Calculated properties

Sc3PdGa5 (P-62m) by PET-OMat-S (machine-learned potential) -> elastic modulus C44 73.73 GPa, VRH Poisson's ratio 0.233, longitudinal sound speed in the polycrystalline material 5.297 km/s, aggregate shear-wave velocity V_S 3.127 km/s, elastic Debye temperature θ_D 394.8 K
ZrHfB4 (P6/mmm, no. 191) by PET-OMAD-S (machine-learned potential) -> elastic modulus C44 222.1 GPa, VRH Poisson's ratio 0.146, longitudinal sound speed in the polycrystalline material 7.544 km/s, aggregate shear-wave velocity V_S 4.857 km/s, elastic Debye temperature θ_D 738.9 K
AlLaSn (P63/mmc) by SevenNet-0 (machine-learned potential) -> elastic modulus C44 16.28 GPa, VRH Poisson's ratio 0.366, longitudinal sound speed in the polycrystalline material 3.666 km/s, aggregate shear-wave velocity V_S 1.688 km/s, elastic Debye temperature θ_D 188.6 K
Ta4SnC2P (P-6m2) by MACE-MPA-0 (machine-learned potential) -> elastic modulus C44 116.8 GPa, VRH Poisson's ratio 0.282, longitudinal sound speed in the polycrystalline material 5.372 km/s, aggregate shear-wave velocity V_S 2.960 km/s, elastic Debye temperature θ_D 402.4 K
CsMg2Cd2As3 (P4mm) by PET-OMat-S (machine-learned potential) -> elastic modulus C44 8.83 GPa, VRH Poisson's ratio 0.255, longitudinal sound speed in the polycrystalline material 3.147 km/s, aggregate shear-wave velocity V_S 1.805 km/s, elastic Debye temperature θ_D 195.9 K
AlCu2Y (R-3m, no. 166) by PET-MAD-S 1.6 (machine-learned potential) -> elastic modulus C44 44.75 GPa, VRH Poisson's ratio 0.263, longitudinal sound speed in the polycrystalline material 4.865 km/s, aggregate shear-wave velocity V_S 2.761 km/s, elastic Debye temperature θ_D 351.7 K
In5Al2P7 (R3m) by PET-OMat-S (machine-learned potential) -> elastic modulus C44 30.75 GPa, VRH Poisson's ratio 0.272, theoretical Vickers hardness (H_v, empirical model) 5.227 GPa, longitudinal sound speed in the polycrystalline material 5.222 km/s, aggregate shear-wave velocity V_S 2.923 km/s, elastic Debye temperature θ_D 332.4 K
Ca3BaO4 (P63/mmc, no. 194) by rigid-ion Morse (force field) -> elastic modulus C44 42.62 GPa, highest zone-center phonon frequency of the computed cell 642.1 cm⁻¹, VRH Poisson's ratio 0.288, longitudinal sound speed in the polycrystalline material 5.738 km/s, aggregate shear-wave velocity V_S 3.128 km/s, elastic Debye temperature θ_D 415.0 K
MnLa3Sb (P4mm, no. 99) by MACE-MPA-0 (machine-learned potential) -> elastic modulus C44 25.28 GPa, VRH Poisson's ratio 0.315, longitudinal sound speed in the polycrystalline material 2.829 km/s, aggregate shear-wave velocity V_S 1.470 km/s, elastic Debye temperature θ_D 160.2 K
Al2Cd2Se5 (P-3m1, no. 164) by rVV10 -> elastic modulus C44 12.50 GPa, VRH Poisson's ratio 0.312
Au2PtY (P4/mmm, no. 123) by HSE06 -> elastic modulus C44 -3.93 GPa
TiLiNaTeO6 (R3, no. 146) by PBEsol -> elastic modulus C44 20.22 GPa, highest zone-center phonon frequency of the computed cell 687.1 cm⁻¹, ΔH_mix relative to Na2TiTeO6 (R3) and Li2TiTeO6 (R3) 4.622 meV per atom, VRH Poisson's ratio 0.237, longitudinal sound speed in the polycrystalline material 4.868 km/s, aggregate shear-wave velocity V_S 2.857 km/s